Relaxed structures from a DFT study of an Al vacancy near the interface of SiO2 on the polar faces of Al0.25Ga0.75N

They can include metastable forms and reference structures, such as a clean host or a free molecule. Learned potentials proposed many of the starting structures, and made any amorphous part.

A periodic cell (Al19Ga59H6N75O73Si33, charge +2, net moment 1 μB), relaxed in r2SCAN:
265
Lattice="11.4786 0 0 -0.4415 11.4701 0 0.8757 -0.6175 24.9292" pbc="T T T"
N 2.276 8.838 0.399
N 8.515 7.248 0.531
N 5.565 8.33 0.54
N 4.595 11.113 0.515
O 2.805 5.59 0.563
N 0.015 6.509 0.646
N 9.376 4.184 0.653
N 1.868 0.441 0.82
N 7.224 1.931 0.789
N 0.971 3.389 0.812
N 10.749 9.625 0.839
N 7.822 10.416 0.821
N 10.363 1.166 0.891
N 4.113 2.758 0.861
N 6.363 4.977 0.882
N 5.468 5.81 0.904
Ga 1.759 7.129 1.236
Ga 4.107 9.336 1.209
Ga 6.769 0.093 1.316
Ga 3.732 0.863 1.277
Ga 11.14 4.725 1.326
Ga 10.253 7.824 1.339
Al 1.053 10.104 1.279
Ga 9.006 2.407 1.409
Ga 8.202 5.525 1.381
Ga 7.223 8.622 1.355
Al 0.567 1.655 1.456
Ga 5.882 3.083 1.462
Ga 2.691 3.873 1.472
Al 9.486 10.915 1.465
N 3.728 0.901 3.238
N 1.943 7.037 3.177
N 4.099 9.263 3.187
N 1.102 10.019 3.179
N 6.767 0.129 3.261
N 0.623 1.673 3.305
N 8.973 2.442 3.33
N 5.913 3.25 3.336
N 2.79 4.021 3.338
N 11.164 4.726 3.255
N 8.057 5.497 3.282
N 10.27 7.773 3.257
N 7.169 8.536 3.27
N 9.446 10.838 3.318
N 4.998 6.239 3.369
Al 5.414 7.996 3.835
Ga 1.956 0.364 3.882
Ga 4.124 2.688 3.948
Al 6.297 5.029 3.926
Al 3.274 5.788 3.874
Ga 0.157 6.51 3.901
Al 2.384 8.787 3.865
Ga 10.79 9.56 3.902
Ga 7.654 10.324 3.939
Ga 4.569 11.052 3.908
Ga 10.324 1.159 3.956
Ga 7.209 1.904 3.965
Ga 1.011 3.461 3.965
Ga 9.402 4.232 3.961
Ga 8.504 7.288 3.955
N 1.943 0.372 5.811
N 6.337 4.99 5.814
N 3.213 5.783 5.785
N 0.184 6.479 5.847
N 5.418 8.066 5.764
N 2.402 8.762 5.782
N 10.78 9.549 5.826
N 10.321 1.148 5.87
N 7.19 1.872 5.884
N 4.12 2.684 5.864
N 0.992 3.473 5.875
N 9.45 4.242 5.88
N 8.524 7.282 5.876
N 7.624 10.349 5.877
N 4.597 11.042 5.862
Al 1.929 7.01 6.429
Al 4.143 9.282 6.446
Al 6.762 0.12 6.492
Ga 3.704 0.873 6.486
Ga 0.621 1.65 6.493
Ga 8.98 2.426 6.479
Ga 5.901 3.219 6.506
Ga 2.782 3.996 6.463
Al 11.188 4.727 6.481
Ga 8.079 5.491 6.54
Ga 5.006 6.278 6.481
Ga 10.309 7.779 6.488
Ga 7.164 8.543 6.517
Ga 1.068 10.061 6.469
Ga 9.432 10.814 6.474
N 1.933 6.987 8.32
N 6.763 0.136 8.379
N 3.679 0.915 8.429
N 0.658 1.603 8.423
N 8.981 2.411 8.386
N 5.87 3.25 8.446
N 2.817 3.944 8.389
N 11.19 4.696 8.352
N 10.289 7.797 8.422
N 4.182 9.26 8.356
N 1.077 10.122 8.423
N 9.446 10.794 8.396
N 8.043 5.468 8.479
N 5.065 6.27 8.483
N 7.139 8.509 8.47
Ga 2.388 8.783 8.929
Ga 10.316 1.128 8.996
Ga 7.212 1.932 9.044
Al 4.122 2.702 8.956
Ga 9.423 4.191 9.046
Ga 3.282 5.713 9.04
Ga 0.129 6.49 8.971
Ga 7.664 10.31 9.018
Ga 4.565 11.067 9.039
Al 1.967 0.394 9.065
Ga 1.04 3.418 9.056
Al 6.324 4.978 9.143
Ga 8.523 7.266 9.121
Ga 10.788 9.565 9.098
Al 5.424 8.031 9.153
N 4.095 2.749 10.788
N 10.312 1.14 10.893
N 0.166 6.508 10.891
N 2.37 8.707 10.856
N 7.703 10.312 10.928
N 2.005 0.41 11.01
N 7.263 1.934 10.986
N 1.003 3.331 10.994
N 9.442 4.124 10.951
N 3.214 5.744 11.024
N 4.539 11.042 11.022
N 6.326 4.952 11.1
N 8.548 7.26 11.056
N 5.35 8.095 11.144
N 10.838 9.597 11.091
Al 1.887 6.976 11.215
Ga 6.8 0.131 11.534
Ga 3.819 1.025 11.531
Ga 11.208 4.691 11.548
Al 0.564 1.56 11.578
Al 9.03 2.387 11.577
Ga 5.829 3.104 11.589
Ga 1.19 10.07 11.593
Ga 9.443 10.851 11.56
Ga 2.76 3.915 11.666
Ga 8.169 5.428 11.687
Ga 7.226 8.555 11.686
Al 3.953 9.351 11.666
Ga 4.988 6.232 11.812
Ga 10.337 7.76 11.767
O 5.084 1.972 13.032
O 2.68 9.733 13.117
O 11.729 0.973 13.193
H 2.812 3.807 13.183
O 6.951 -0.067 13.302
O 9.315 2.139 13.267
O 11.39 5.14 13.291
H 10.539 7.866 13.283
O 8.694 5.278 13.407
O 7.55 8.912 13.452
O 5.017 6.031 13.636
O 9.107 11.04 13.72
Si 10.309 1.088 13.967
Si 7.525 10.407 14.032
Si 10.084 5.231 14.219
Si 5.209 2.253 14.648
O 3.304 7.682 14.643
Si 3.014 9.26 14.688
O 6.382 3.396 14.801
O 4.399 10.037 14.911
Si 4.171 6.341 14.975
O 3.725 2.684 15.13
O 10.14 3.982 15.243
O 3.022 5.215 15.245
O 10.107 6.525 15.235
O 10.63 1.441 15.511
O 5.62 1.001 15.573
O 6.957 10.468 15.557
O 1.15 3.237 15.683
Si 2.692 3.729 15.799
O 1.87 9.506 15.812
Si 5.407 10.899 15.835
Si 11.068 2.939 16.021
O 7.77 5.534 15.962
Si 7.127 4.021 16.107
Si 8.955 6.62 16.344
O 5.076 6.546 16.354
O 8.602 8.208 16.573
O 10.886 9.605 16.672
O 8.133 2.945 16.78
Si 0.944 9.334 17.144
O 5.939 4.228 17.199
O 4.957 10.518 17.333
O 2.993 3.75 17.37
Si 9.442 9.339 17.382
O 10.631 3.035 17.597
Si 5.606 5.734 17.691
O 8.583 10.688 17.681
O 9.476 6.154 17.821
O 1.042 7.871 17.898
Si 9.082 2.913 18.101
O 1.425 10.449 18.238
O 6.926 6.227 18.573
Si 3.131 4.585 18.715
O 4.385 5.615 18.741
O 8.909 1.542 18.925
O 9.85 8.847 18.887
Si 4.936 10.973 18.871
Si 8.457 0.003 19.001
O 4.444 0.833 19.039
O 1.821 5.501 18.963
Si 8.438 5.718 18.98
O 8.586 4.104 19.116
O 6.878 -0.057 19.23
Si 1.392 7.027 19.251
Si 1.671 -0.434 19.741
O 4.452 9.673 19.739
O 3.367 3.399 19.783
O 2.027 1.139 19.864
Si 3.508 1.803 19.952
O 2.593 7.795 20.006
Si 9.936 9.796 20.206
O 11.193 10.793 20.215
O 11.615 6.835 20.31
O 8.642 10.737 20.315
O 8.945 6.364 20.405
Si 3.286 9.082 20.691
O 2.183 10.269 20.81
Si 10.227 7.097 21.05
O 4.206 1.792 21.415
O 10.044 8.664 21.352
O 5.602 -0.48 22
O 3.644 8.587 22.229
Si 5.131 0.977 22.402
O 10.267 6.503 22.705
O 6.187 8.592 22.839
O 6.496 1.737 22.883
Ga 7.094 3.376 23.13
O 1.65 7.206 23.152
O 8.733 4.017 23.348
O 11.508 4.219 23.265
O 1.562 0.898 23.443
O 10.186 1.893 23.357
O 7.51 6.274 23.405
Ga 5.997 10.279 23.433
O 8.15 -0.561 23.531
Si 2.686 8.379 23.518
O 10.33 10.383 23.534
O 5.458 3.98 23.617
O 8.756 8.388 23.561
O 1.98 9.856 23.627
O 4.131 0.66 23.693
Ga 12.042 5.891 23.656
O 4.909 6.502 23.749
Ga 11.309 0.593 23.847
Si 10.202 3.418 23.789
Si 9.005 6.835 23.75
Si 6.316 7.368 23.798
Si 2.71 -0.057 23.99
Si 8.868 9.926 23.986
Si 5 5.148 24.572
H 8.106 1.222 24.697
H 1.883 2.724 24.719
H 11.538 9.101 24.75
H 4.984 2.165 24.775

A periodic cell (Al19Ga59H6N75O73Si33, net moment 1 μB), relaxed in r2SCAN:
265
Lattice="11.4786 0 0 -0.4415 11.4701 0 0.8757 -0.6175 24.9292" pbc="T T T"
N 2.263 8.828 0.423
N 6.369 4.729 0.473
O 2.752 5.589 0.466
N 8.473 7.197 0.528
N 5.539 8.353 0.529
N 4.577 11.115 0.526
N 9.367 4.16 0.599
N 0 6.504 0.66
N 1.85 0.419 0.833
N 7.208 1.886 0.823
N 0.963 3.386 0.827
N 5.352 5.629 0.775
N 7.816 10.376 0.836
N 10.357 1.149 0.904
N 4.093 2.758 0.882
N 10.73 9.592 0.857
Ga 1.774 7.091 1.219
Ga 4.107 9.329 1.21
Ga 6.758 0.068 1.313
Ga 3.723 0.879 1.262
Ga 11.095 4.71 1.303
Ga 8.017 5.418 1.258
Ga 10.2 7.78 1.33
Ga 7.175 8.573 1.347
Al 1.033 10.081 1.285
Ga 8.985 2.4 1.373
Ga 2.701 3.927 1.444
Al 0.562 1.653 1.454
Ga 5.888 3.131 1.457
Al 9.472 10.894 1.465
N 3.699 0.899 3.243
N 11.126 4.718 3.247
N 7.99 5.471 3.213
N 1.916 7.026 3.183
N 4.072 9.265 3.206
N 1.074 10.007 3.193
N 6.743 0.114 3.273
N 0.599 1.667 3.31
N 8.945 2.433 3.315
N 2.761 4.032 3.335
N 10.231 7.756 3.259
N 7.135 8.527 3.277
N 9.422 10.83 3.325
N 5.879 3.242 3.352
N 4.955 6.261 3.596
Ga 1.934 0.357 3.868
Ga 10.294 1.16 3.932
Ga 7.173 1.904 3.941
Ga 4.098 2.696 3.926
Ga 0.988 3.466 3.939
Ga 9.345 4.237 3.912
Al 6.241 5.036 3.913
Al 3.253 5.79 3.906
Ga 0.129 6.5 3.876
Ga 8.451 7.246 3.908
Al 5.381 7.989 3.866
Al 2.362 8.773 3.858
Ga 10.757 9.541 3.887
Ga 7.626 10.306 3.924
Ga 4.54 11.049 3.897
N 1.913 0.367 5.813
N 6.327 4.964 5.831
N 3.145 5.768 5.832
N 0.148 6.476 5.843
N 5.397 8.101 5.809
N 2.373 8.754 5.793
N 10.747 9.541 5.823
N 10.289 1.145 5.86
N 7.162 1.862 5.88
N 4.085 2.684 5.865
N 0.959 3.467 5.865
N 9.418 4.24 5.856
N 8.486 7.266 5.855
N 7.599 10.344 5.877
N 4.564 11.047 5.87
Ga 8.947 2.428 6.45
Ga 4.976 6.274 6.393
Al 1.887 7.006 6.435
Al 4.112 9.29 6.449
Ga 1.036 10.053 6.445
Ga 9.4 10.814 6.447
Al 6.734 0.115 6.474
Ga 3.676 0.877 6.467
Ga 0.587 1.649 6.463
Ga 5.873 3.21 6.492
Ga 2.745 3.986 6.459
Al 11.152 4.72 6.451
Ga 8.05 5.48 6.526
Ga 10.265 7.765 6.454
Ga 7.142 8.539 6.506
N 11.157 4.691 8.337
N 1.897 6.99 8.338
N 6.734 0.133 8.373
N 3.648 0.913 8.429
N 0.623 1.606 8.407
N 8.951 2.412 8.371
N 5.839 3.243 8.45
N 2.787 3.936 8.397
N 10.249 7.79 8.402
N 4.147 9.262 8.367
N 1.039 10.118 8.415
N 9.41 10.797 8.382
N 8.018 5.464 8.479
N 5.038 6.268 8.471
N 7.115 8.506 8.473
Ga 0.088 6.486 8.947
Ga 2.357 8.787 8.917
Al 1.93 0.396 9.023
Ga 10.283 1.13 8.968
Ga 7.184 1.931 9.026
Al 4.095 2.7 8.95
Ga 1.01 3.419 9.036
Ga 9.392 4.189 9.029
Ga 3.265 5.711 9.015
Ga 7.63 10.307 9
Ga 4.538 11.064 9.024
Al 6.292 4.979 9.122
Ga 8.489 7.26 9.109
Al 5.395 8.021 9.133
Ga 10.742 9.557 9.053
N 4.07 2.74 10.795
N 10.285 1.141 10.875
N 9.418 4.123 10.944
N 0.131 6.509 10.872
N 2.336 8.714 10.858
N 7.668 10.313 10.918
N 1.962 0.405 10.978
N 7.244 1.932 10.975
N 0.98 3.333 10.982
N 3.189 5.743 11.021
N 4.513 11.038 11.019
N 6.304 4.95 11.098
N 8.518 7.257 11.052
N 5.324 8.095 11.142
N 10.786 9.591 11.055
Al 1.857 6.972 11.175
Ga 6.771 0.136 11.53
Ga 3.774 1.004 11.467
Al 0.534 1.567 11.549
Ga 11.184 4.693 11.528
Ga 1.127 10.066 11.496
Ga 9.406 10.854 11.525
Al 9.005 2.386 11.563
Ga 5.813 3.103 11.588
Ga 2.734 3.915 11.663
Ga 8.147 5.426 11.684
Ga 10.305 7.756 11.748
Ga 7.197 8.557 11.677
Al 3.928 9.345 11.682
Ga 4.966 6.233 11.803
O 5.137 2.025 13.055
O 2.78 9.682 13.15
O 11.723 0.992 13.171
H 2.785 3.8 13.183
O 6.945 -0.067 13.299
O 9.304 2.148 13.257
O 11.398 5.151 13.27
H 10.524 7.878 13.26
O 8.707 5.295 13.403
O 7.545 8.92 13.445
O 5.022 6.053 13.636
O 9.107 11.051 13.707
Si 10.306 1.099 13.95
Si 7.528 10.415 14.026
Si 10.101 5.244 14.209
Si 5.264 2.281 14.665
Si 3.078 9.265 14.73
O 6.429 3.43 14.837
O 3.359 7.689 14.765
Si 4.221 6.337 15.006
O 4.442 10.062 14.993
O 3.776 2.691 15.162
O 10.183 3.992 15.232
O 10.141 6.535 15.23
O 3.069 5.212 15.271
O 10.65 1.454 15.49
O 5.686 1.031 15.59
O 7.002 10.49 15.564
O 1.196 3.233 15.681
Si 2.737 3.729 15.827
O 1.907 9.539 15.827
Si 5.461 10.934 15.886
Si 11.109 2.944 16.007
O 7.831 5.536 15.99
Si 7.189 4.025 16.144
O 5.157 6.511 16.367
Si 9.01 6.635 16.363
O 8.661 8.225 16.586
O 10.936 9.637 16.699
O 8.2 2.94 16.792
Si 0.999 9.374 17.173
O 6.017 4.214 17.255
O 3.023 3.755 17.4
Si 9.492 9.359 17.408
O 5.042 10.579 17.395
O 10.695 3.042 17.585
Si 5.674 5.725 17.725
O 8.618 10.698 17.707
O 9.542 6.176 17.832
O 1.098 7.915 17.934
Si 9.153 2.921 18.115
O 1.484 10.505 18.249
O 6.994 6.238 18.588
Si 3.18 4.595 18.746
O 4.439 5.62 18.755
Si 5.447 -0.457 18.945
O 8.998 1.551 18.938
O 9.903 8.864 18.906
Si 8.524 0.019 19.041
O 1.879 5.53 18.966
Si 8.51 5.736 19.003
O 4.511 0.867 19.107
O 8.666 4.123 19.11
O 6.949 -0.016 19.286
Si 1.452 7.053 19.283
Si 1.736 -0.399 19.767
O 3.415 3.421 19.82
O 4.515 9.699 19.783
O 2.107 1.165 19.931
Si 3.591 1.834 20.048
O 2.667 7.812 20.02
Si 10.007 9.806 20.232
O 11.249 10.823 20.207
O 11.676 6.844 20.331
O 8.711 10.744 20.342
O 9.014 6.397 20.409
Si 3.343 9.1 20.732
O 2.227 10.273 20.821
Si 10.293 7.1 21.098
O 10.139 8.677 21.368
O 4.309 1.851 21.488
O 5.693 -0.38 22.024
O 3.675 8.621 22.263
Si 5.221 1.054 22.525
O 10.3 6.498 22.718
O 6.214 8.594 22.822
O 8.856 4.048 23.136
O 1.698 7.176 23.143
O 6.506 1.796 23.172
O 10.239 1.88 23.308
O 5.337 4.055 23.34
O 11.601 4.191 23.256
O 1.564 0.861 23.438
O 7.485 6.279 23.389
Ga 6.017 10.271 23.444
Ga 7.117 3.506 23.479
O 8.798 8.359 23.544
O 7.737 10.882 23.542
Si 2.713 8.355 23.55
O 1.975 9.823 23.642
O 10.344 10.358 23.564
O 4.128 0.622 23.713
Si 10.234 3.42 23.71
Ga 0.608 5.865 23.673
O 4.848 6.558 23.726
Si 8.987 6.795 23.746
Si 6.279 7.371 23.809
Ga 11.31 0.576 23.863
Si 2.709 -0.087 24.002
Si 8.878 9.887 24.005
Si 4.994 5.126 24.457
H 8.044 1.213 24.728
H 1.874 2.732 24.733
H 5.012 2.188 24.796
H 11.52 9.078 24.768

A periodic cell (Al19Ga59H6N75O73Si33, charge +1, net moment 2 μB), relaxed in r2SCAN:
265
Lattice="11.4786 0 0 -0.4415 11.4701 0 0.8757 -0.6175 24.9292" pbc="T T T"
N 2.262 8.835 0.418
O 2.736 5.598 0.491
N 8.479 7.211 0.524
N 4.586 11.108 0.523
N 9.359 4.166 0.621
N 6.341 4.804 0.594
N 5.536 8.302 0.555
N -0.008 6.508 0.651
N 1.854 0.426 0.826
N 7.212 1.9 0.816
N 0.957 3.385 0.816
N 5.324 5.615 0.805
N 7.814 10.382 0.83
N 10.355 1.15 0.897
N 4.099 2.754 0.876
N 10.732 9.6 0.852
Ga 1.747 7.114 1.226
Ga 4.105 9.326 1.208
Ga 6.763 0.073 1.317
Ga 3.724 0.867 1.264
Ga 11.105 4.716 1.308
Ga 8.075 5.455 1.294
Ga 10.209 7.794 1.332
Ga 7.189 8.588 1.347
Al 1.035 10.09 1.282
Ga 8.991 2.396 1.388
Ga 2.69 3.902 1.444
Al 0.56 1.65 1.452
Ga 5.882 3.096 1.479
Al 9.473 10.897 1.465
N 3.709 0.891 3.239
N 11.14 4.717 3.246
N 8.012 5.472 3.229
N 1.927 7.026 3.178
N 4.082 9.256 3.198
N 1.083 10.007 3.187
N 6.753 0.111 3.27
N 0.608 1.665 3.306
N 8.955 2.429 3.321
N 2.771 4.021 3.326
N 10.244 7.757 3.257
N 7.15 8.523 3.272
N 9.431 10.828 3.322
N 5.891 3.231 3.36
N 4.982 6.235 3.449
Al 5.398 7.991 3.841
Ga 1.941 0.354 3.873
Ga 10.306 1.153 3.942
Ga 4.104 2.682 3.936
Ga 0.995 3.459 3.945
Ga 9.368 4.228 3.927
Al 6.274 5.012 3.917
Al 3.256 5.779 3.877
Ga 0.137 6.499 3.885
Ga 8.472 7.254 3.924
Al 2.369 8.776 3.86
Ga 10.768 9.543 3.893
Ga 7.639 10.307 3.931
Ga 4.551 11.044 3.902
Ga 7.19 1.892 3.957
N 1.926 0.363 5.811
N 6.326 4.975 5.819
N 3.189 5.773 5.797
N 0.166 6.471 5.842
N 5.403 8.065 5.777
N 2.386 8.752 5.785
N 10.761 9.539 5.824
N 10.304 1.14 5.864
N 7.175 1.86 5.885
N 4.099 2.676 5.864
N 0.975 3.466 5.865
N 9.43 4.236 5.861
N 8.503 7.264 5.859
N 7.609 10.338 5.877
N 4.58 11.036 5.866
Al 1.91 7.002 6.426
Al 4.126 9.277 6.443
Al 6.747 0.11 6.484
Ga 3.688 0.867 6.476
Ga 0.604 1.644 6.476
Ga 8.963 2.421 6.463
Ga 5.885 3.207 6.496
Ga 2.763 3.986 6.456
Al 11.167 4.718 6.461
Ga 8.063 5.479 6.53
Ga 4.991 6.268 6.461
Ga 10.285 7.765 6.468
Ga 7.151 8.531 6.506
Ga 1.05 10.051 6.456
Ga 9.415 10.807 6.46
N 11.173 4.688 8.34
N 1.917 6.982 8.322
N 6.749 0.128 8.377
N 3.663 0.908 8.428
N 0.642 1.598 8.413
N 8.967 2.406 8.377
N 5.855 3.242 8.445
N 2.802 3.936 8.389
N 10.269 7.789 8.41
N 4.165 9.254 8.359
N 1.059 10.114 8.418
N 9.429 10.789 8.389
N 8.03 5.461 8.476
N 5.051 6.263 8.48
N 7.126 8.501 8.467
Ga 2.372 8.778 8.922
Al 1.95 0.388 9.046
Ga 10.3 1.124 8.981
Ga 7.198 1.926 9.033
Al 4.108 2.695 8.951
Ga 1.025 3.412 9.043
Ga 9.408 4.185 9.036
Ga 3.27 5.706 9.03
Ga 0.11 6.483 8.954
Ga 7.648 10.302 9.009
Ga 4.552 11.06 9.031
Al 6.31 4.971 9.134
Ga 8.506 7.258 9.113
Al 5.41 8.023 9.146
Ga 10.768 9.556 9.078
N 4.083 2.742 10.789
N 10.299 1.136 10.883
N 9.431 4.119 10.946
N 0.149 6.504 10.876
N 2.355 8.704 10.856
N 7.688 10.308 10.923
N 1.987 0.402 10.996
N 7.254 1.929 10.979
N 0.992 3.327 10.986
N 3.202 5.739 11.022
N 4.528 11.037 11.021
N 6.317 4.947 11.098
N 8.533 7.257 11.052
N 5.338 8.092 11.143
N 10.819 9.591 11.076
Al 1.872 6.969 11.197
Ga 6.789 0.129 11.532
Ga 3.799 1.013 11.503
Ga 11.197 4.688 11.535
Ga 9.428 10.848 11.544
Al 0.55 1.558 11.562
Al 9.019 2.382 11.569
Ga 5.822 3.1 11.588
Ga 1.168 10.064 11.563
Ga 2.746 3.91 11.664
Ga 8.16 5.424 11.684
Ga 7.213 8.554 11.685
Al 3.94 9.345 11.67
Ga 4.978 6.229 11.807
Ga 10.323 7.755 11.755
O 5.107 1.999 13.043
O 2.709 9.72 13.126
O 11.726 0.972 13.18
H 2.796 3.799 13.183
O 6.952 -0.062 13.301
O 9.313 2.14 13.261
O 11.402 5.147 13.275
H 10.533 7.866 13.269
O 8.708 5.291 13.401
O 7.54 8.918 13.453
O 5.021 6.037 13.635
O 9.105 11.042 13.723
Si 10.309 1.09 13.96
Si 7.522 10.412 14.036
Si 10.1 5.241 14.21
Si 5.24 2.276 14.655
O 3.34 7.698 14.679
Si 3.042 9.274 14.702
O 6.413 3.42 14.808
O 4.414 10.071 14.935
Si 4.197 6.349 14.986
O 3.758 2.706 15.147
O 10.166 3.988 15.229
O 10.135 6.532 15.229
O 3.043 5.229 15.262
O 10.647 1.451 15.499
O 5.654 1.028 15.584
O 6.967 10.48 15.566
O 1.178 3.242 15.678
Si 2.717 3.743 15.816
O 1.903 9.528 15.83
Si 5.422 10.926 15.863
Si 11.094 2.946 16.011
O 7.807 5.548 15.967
Si 7.163 4.036 16.115
Si 8.992 6.637 16.348
O 5.118 6.547 16.355
O 8.651 8.229 16.571
O 10.933 9.629 16.687
O 8.17 2.956 16.779
O 5.978 4.236 17.211
Si 0.99 9.368 17.172
O 3.005 3.764 17.389
Si 9.486 9.358 17.391
O 4.968 10.559 17.362
O 10.667 3.048 17.586
Si 5.643 5.743 17.7
O 8.624 10.706 17.681
O 9.514 6.176 17.822
O 1.091 7.91 17.932
Si 9.12 2.929 18.102
O 1.469 10.499 18.254
O 6.965 6.244 18.57
Si 3.164 4.598 18.736
O 4.417 5.629 18.741
O 8.956 1.557 18.921
O 9.892 8.867 18.894
Si 4.975 10.999 18.911
Si 8.504 0.018 19.006
O 1.858 5.524 18.978
Si 8.477 5.738 18.986
O 4.497 0.862 19.101
O 8.63 4.125 19.105
O 6.928 -0.047 19.228
Si 1.434 7.049 19.281
Si 1.719 -0.401 19.768
O 3.408 3.421 19.807
O 4.496 9.696 19.776
O 2.095 1.163 19.936
Si 3.579 1.835 20.033
O 2.644 7.806 20.032
Si 9.983 9.813 20.217
O 11.234 10.82 20.218
O 11.652 6.85 20.327
O 8.688 10.753 20.318
O 8.983 6.395 20.4
Si 3.325 9.099 20.722
O 2.213 10.275 20.827
Si 10.262 7.108 21.074
O 10.093 8.681 21.359
O 4.307 1.866 21.476
O 5.714 -0.362 22.014
O 3.672 8.631 22.261
Si 5.209 1.061 22.507
O 10.281 6.503 22.708
O 6.209 8.609 22.85
O 1.695 7.178 23.144
O 6.489 1.817 23.177
O 8.817 4.051 23.214
O 10.216 1.884 23.329
O 11.567 4.201 23.265
O 1.56 0.875 23.44
O 5.335 4.067 23.417
O 7.477 6.273 23.398
Ga 6.019 10.295 23.442
O 8.181 -0.569 23.544
Ga 7.096 3.513 23.451
Si 2.704 8.366 23.54
O 8.772 8.364 23.551
O 1.962 9.83 23.64
O 10.344 10.356 23.559
O 4.127 0.621 23.701
Si 10.222 3.419 23.74
Ga 0.586 5.88 23.66
O 4.844 6.574 23.733
Si 8.984 6.802 23.741
Si 6.286 7.378 23.815
Ga 11.305 0.577 23.853
Si 2.704 -0.08 23.994
Si 8.877 9.896 23.997
Si 4.939 5.165 24.479
H 8.058 1.216 24.721
H 1.866 2.724 24.722
H 5.019 2.173 24.79
H 11.523 9.085 24.762
